Calculated properties

Crystal  Space group  Theory  Result
CaIn$_4$Bi$_2$  #12  PET-OMAD-S (machine-learned potential)  shear modulus (Hill average) 10.42 GPa; Young's modulus (Hill average) 28.89 GPa; Poisson's ratio (Hill average) 0.387; longitudinal speed of sound in a polycrystal 2.662 km/s; transverse speed of sound in a polycrystal 1.145 km/s; elastic Debye temperature 127.8 K
MgZn3STe2Se  Pmm2  PET-OMAD-S (machine-learned potential)  shear modulus (Hill average) 21.52 GPa; Young's modulus (Hill average) 56.68 GPa; highest zone-centre vibration of the computed cell 291.0 cm⁻¹; energy of mixing from MgZn3SSe3 and MgZn3STe3 in the Pmm2 structure 5.783 meV/atom; Poisson's ratio (Hill average) 0.317; longitudinal speed of sound in a polycrystal 4.082 km/s
Al$_2$NP  #31  PET-MAD-S 1.6 (machine-learned potential)  shear modulus (Hill average) 65.85 GPa; Young's modulus (Hill average) 168.4 GPa; Poisson's ratio (Hill average) 0.279; Vickers hardness (empirical estimate) 9.943 GPa; longitudinal speed of sound in a polycrystal 8.746 km/s; transverse speed of sound in a polycrystal 4.846 km/s
BaRaTe$_6$  #81  DFT-PBEsol  shear modulus (Hill average) 21.19 GPa; Young's modulus (Hill average) 52.48 GPa; highest zone-centre vibration of the computed cell 145.5 cm⁻¹; energy of mixing from RaTe3 and BaTe3 in the P-421m structure 0.296 meV/atom; Poisson's ratio (Hill average) 0.238; longitudinal speed of sound in a polycrystal 2.981 km/s
GaB$_3$N$_4$  #8  PET-OMAD-S (machine-learned potential)  shear modulus (Hill average) 203.5 GPa; Young's modulus (Hill average) 497.4 GPa; highest zone-centre vibration of the computed cell 1041 cm⁻¹; energy of mixing from GaN and BN in the P63mc structure 316.3 meV/atom; Poisson's ratio (Hill average) 0.222; Vickers hardness (empirical estimate) 30.73 GPa
ordered Rb$_{0.5}$Li$_{2.5}$Bi  #156  DFT-PBEsol  shear modulus (Hill average) 10.14 GPa; Young's modulus (Hill average) 25.43 GPa; elastic constant C11 49.35 GPa; elastic constant C12 11.69 GPa; elastic constant C13 3.29 GPa; elastic constant C33 28.27 GPa
Be2CdZnSe4  Amm2  PET-MAD-S 1.6 (machine-learned potential)  shear modulus (Hill average) 32.83 GPa; Young's modulus (Hill average) 84.00 GPa; Poisson's ratio (Hill average) 0.280; longitudinal speed of sound in a polycrystal 4.627 km/s; transverse speed of sound in a polycrystal 2.559 km/s; elastic Debye temperature 306.8 K
TiMo$_5$AlAg  #25  PET-MAD-S 1.6 (machine-learned potential)  shear modulus (Hill average) 113.5 GPa; Young's modulus (Hill average) 280.7 GPa; Poisson's ratio (Hill average) 0.237; longitudinal speed of sound in a polycrystal 6.086 km/s; transverse speed of sound in a polycrystal 3.574 km/s; elastic Debye temperature 473.3 K
YZrFeAl$_3$  #160  PET-OMat-S (machine-learned potential)  shear modulus (Hill average) 58.33 GPa; Young's modulus (Hill average) 145.8 GPa; elastic constant C11 167.9 GPa; elastic constant C12 62.37 GPa; elastic constant C13 55.89 GPa; elastic constant C33 189.0 GPa
ordered In$_{0.6}$Al$_{0.4}$As$_{0.2}$Sb$_{0.8}$  #160  DFT-PBEsol  shear modulus (Hill average) 24.05 GPa; Young's modulus (Hill average) 61.98 GPa; elastic constant C11 84.99 GPa; elastic constant C12 33.38 GPa; elastic constant C13 27.64 GPa; elastic constant C33 92.35 GPa
ScInY2N4  C2/m  PET-OMat-S+D3(BJ) (machine-learned potential)  shear modulus (Hill average) 106.1 GPa; Young's modulus (Hill average) 263.0 GPa; Poisson's ratio (Hill average) 0.239; longitudinal speed of sound in a polycrystal 7.066 km/s; transverse speed of sound in a polycrystal 4.136 km/s; elastic Debye temperature 578.1 K
ordered Sn$_{0.25}$Ge$_{0.5}$Si$_{0.25}$O$_2$  #81  MACE-MPA-0 (machine-learned potential)  shear modulus (Hill average) 14.62 GPa; Young's modulus (Hill average) 37.30 GPa; elastic constant C11 60.62 GPa; elastic constant C12 -7.85 GPa; elastic constant C13 23.52 GPa; elastic constant C33 62.97 GPa
NbRuAs  #216  DFT (LDA)  shear modulus (Hill average) 73.13 GPa; Young's modulus (Hill average) 196.7 GPa; elastic constant C11 290.1 GPa; elastic constant C12 172.3 GPa; elastic constant C44 84.52 GPa
Y$_2$NiAg  #38  PET-OMat-S (machine-learned potential)  shear modulus (Hill average) 23.08 GPa; Young's modulus (Hill average) 62.34 GPa; Poisson's ratio (Hill average) 0.351; longitudinal speed of sound in a polycrystal 3.981 km/s; transverse speed of sound in a polycrystal 1.908 km/s; elastic Debye temperature 226.1 K
CuPSe  #31  MACE-MPA-0 (machine-learned potential)  shear modulus (Hill average) 21.74 GPa; Young's modulus (Hill average) 57.81 GPa; Poisson's ratio (Hill average) 0.330; longitudinal speed of sound in a polycrystal 4.010 km/s; transverse speed of sound in a polycrystal 2.021 km/s; elastic Debye temperature 257.2 K
RuPb$_2$  #140  SevenNet-l3i5 (machine-learned potential)  shear modulus (Hill average) 16.51 GPa; Young's modulus (Hill average) 46.47 GPa; elastic constant C11 99.98 GPa; elastic constant C12 89.26 GPa; elastic constant C13 58.96 GPa; elastic constant C33 139.8 GPa